First-principles data

In3NP2 in P3m1, biaxially strained by -1.6% in the (0001) plane / DFT-PBEsol / volume per atom: 21 Å^3/atom